Simulation summary

We ran r²SCAN on Cu5Zn4 (I4/mmm) and found that its shortest Cu–Cu distance is 2.57 Å and its Cu–Zn nearest-neighbor distance is 2.58 Å.

When C16H16N6O8 (C2) is calculated with r2SCAN+rVV10, the H–O nearest-neighbor distance is 0.98 Å, the H–N nearest-neighbor distance is 1.03 Å, the C–H nearest-neighbor distance is 1.08 Å, the O–N nearest-neighbor distance is 1.23 Å and the C–N nearest-neighbor distance is 1.33 Å.

We ran r²SCAN on La2Zn3Ga4Sn (P-4m2) and found that its Zn–Ga nearest-neighbor distance is 2.43 Å, its Ga–Sn nearest-neighbor distance is 2.71 Å and its La–Ga nearest-neighbor distance is 3.33 Å.

When NaLi3(NO3)4 (R32) is calculated with r²SCAN, the N–O nearest-neighbor distance is 1.25 Å, the Li–O nearest-neighbor distance is 2.05 Å and the Na–O nearest-neighbor distance is 2.41 Å.

When SrCa2Ag2 (I4/mmm) is calculated with r²SCAN, the shortest Ag–Ag distance is 2.76 Å, the Ca–Ag nearest-neighbor distance is 3.14 Å and the Sr–Ag nearest-neighbor distance is 3.71 Å.

When La3GaBr3 (Pm-3m) is calculated with r2SCAN+rVV10, the La–Br nearest-neighbor distance is 3.05 Å and the La–Ga nearest-neighbor distance is 3.05 Å.

We ran r²SCAN on CsHSO4 (P21/c) and found that its H–O nearest-neighbor distance is 1.01 Å, its S–O nearest-neighbor distance is 1.44 Å and its Cs–O nearest-neighbor distance is 3.13 Å.

We ran r²SCAN on Ag2CrO5 (C2/c) and found that its Cr–O nearest-neighbor distance is 1.64 Å and its Ag–O nearest-neighbor distance is 2.08 Å.

When Cd3SeF4 (Cc) is calculated with r²SCAN, the Cd–F nearest-neighbor distance is 2.21 Å and the Cd–Se nearest-neighbor distance is 2.61 Å.

When Y7FeI12 (R-3) is calculated with r2SCAN+rVV10, the Y–Fe nearest-neighbor distance is 2.61 Å and the Y–I nearest-neighbor distance is 3.03 Å.

When CaMnCl4 (P2/m) is calculated with r2SCAN+U+rVV10, the Mn–Cl nearest-neighbor distance is 2.55 Å and the Ca–Cl nearest-neighbor distance is 2.71 Å.

We ran r2SCAN+rVV10 on LaSe2I2 (P-1) and found that its shortest Se–Se distance is 2.27 Å, its La–Se nearest-neighbor distance is 3.09 Å and its La–I nearest-neighbor distance is 3.17 Å.

We ran r²SCAN on LaPt3Sb (I4mm) and found that its Pt–Sb nearest-neighbor distance is 2.56 Å and its La–Pt nearest-neighbor distance is 3.10 Å.

We ran r²SCAN on YCu5 (F-43m) and found that its shortest Cu–Cu distance is 2.44 Å and its Y–Cu nearest-neighbor distance is 2.90 Å.

When Rb3GaSb2 (Ibam) is calculated with r2SCAN+rVV10, the Ga–Sb nearest-neighbor distance is 2.76 Å and the Rb–Sb nearest-neighbor distance is 3.53 Å.

We ran r²SCAN on Sc3Ni6In2 (Im-3m) and found that its Ni–In nearest-neighbor distance is 2.54 Å and its Sc–Ni nearest-neighbor distance is 2.60 Å.

When Co5Si2B (I4/mcm) is calculated with r²SCAN, the Co–B nearest-neighbor distance is 2.16 Å, the shortest Co–Co distance is 2.17 Å and the Co–Si nearest-neighbor distance is 2.23 Å.

We ran r²SCAN on Ba2Ca3Au4 (P21/c) and found that its shortest Au–Au distance is 2.98 Å, its Ca–Au nearest-neighbor distance is 3.07 Å and its Ba–Au nearest-neighbor distance is 3.36 Å.

We ran r²SCAN on NaAg2EuF8 (I422) and found that its Ag–F nearest-neighbor distance is 2.10 Å, its Eu–F nearest-neighbor distance is 2.33 Å and its Na–F nearest-neighbor distance is 2.42 Å.

When Sc2Zn15In2 (R-3m) is calculated with r²SCAN, the shortest Zn–Zn distance is 2.47 Å, the Zn–In nearest-neighbor distance is 2.71 Å and the Sc–Zn nearest-neighbor distance is 3.07 Å.

We ran r²SCAN on Ni3IrGa (P21/c) and found that its Ni–Ga nearest-neighbor distance is 2.48 Å, its shortest Ni–Ni distance is 2.52 Å and its Ni–Ir nearest-neighbor distance is 2.53 Å.

We ran r²SCAN on Pd6GaSn (P4/mmm) and found that its Pd–Ga nearest-neighbor distance is 2.74 Å, its shortest Pd–Pd distance is 2.74 Å and its Pd–Sn nearest-neighbor distance is 2.80 Å.

When La2Pd6P3 (P-62m) is calculated with r²SCAN, the Pd–P nearest-neighbor distance is 2.39 Å and the La–Pd nearest-neighbor distance is 3.01 Å.

When Ni2PdBi4 (C2/m) is calculated with r²SCAN, the Ni–Bi nearest-neighbor distance is 2.64 Å and the Ni–Pd nearest-neighbor distance is 2.79 Å.

We ran r²SCAN on Y5P4Se (C2/m) and found that its Y–P nearest-neighbor distance is 2.78 Å and its Y–Se nearest-neighbor distance is 2.92 Å.

We ran r²SCAN on BaPdSi4 (C2/m) and found that its shortest Si–Si distance is 2.41 Å, its Pd–Si nearest-neighbor distance is 2.45 Å and its Ba–Si nearest-neighbor distance is 3.20 Å.

We ran r²SCAN on Zr3Sn (Pmmn) and found that its shortest Zr–Zr distance is 3.04 Å and its Zr–Sn nearest-neighbor distance is 3.06 Å.

We ran r²SCAN on ZrCoZn2 (Pmmn) and found that its shortest Zn–Zn distance is 2.49 Å, its Co–Zn nearest-neighbor distance is 2.56 Å and its Zr–Co nearest-neighbor distance is 2.69 Å.

We ran r2SCAN+rVV10 on Rb2Ce2ScS6 (C2/m) and found that its Sc–S nearest-neighbor distance is 2.61 Å, its Ce–S nearest-neighbor distance is 2.77 Å and its Rb–S nearest-neighbor distance is 3.31 Å.

We ran r²SCAN on Sc3Rh2Si4 (Pnma) and found that its Rh–Si nearest-neighbor distance is 2.34 Å, its shortest Si–Si distance is 2.39 Å and its Sc–Si nearest-neighbor distance is 2.64 Å.

We ran r2SCAN+U+rVV10 on NiCl2F2 (P4/mbm) and found that its Ni–F nearest-neighbor distance is 1.94 Å and its shortest Cl–Cl distance is 1.99 Å.

When NaGdGeO4 (Pnma) is calculated with r²SCAN, the Ge–O nearest-neighbor distance is 1.73 Å, the Gd–O nearest-neighbor distance is 2.25 Å and the Na–O nearest-neighbor distance is 2.40 Å.